Crystal  Symmetry  System  Theory  Remark  Arsenic-75 quadrupolar coupling constant CQ [MHz]
zinc-blende gallium monoarsenide  No. 216  Se–O complex (SeAs–OAs), charge +1, spin 1/2, about Cs symmetry, nucleus: As with 4 Ga at 2.45 to 2.46 Å, 6.22 Å from the atom with the most spin, mean of 2 alike  PBEsol on HSE06 geometries  this charge is never the stable one; rough, as it's sensitive to the k-mesh  -8.56